Calculations on WS2 (space group P63/mmc) (+0.5% isotropic strain within the (0001) plane) with HSE06@PBE yield a theoretical electronic band gap of 1.3 eV. Experiment gives unstrained WS2 (P63/mmc) a band gap of 1.3 eV (approximate). With DFT-PBE, we obtain for CdZn5S5Se (space group P3m1) (+1.6% biaxial strain in the (10-10) plane, other dimensions held) a theoretical electronic band gap of 1.1 eV.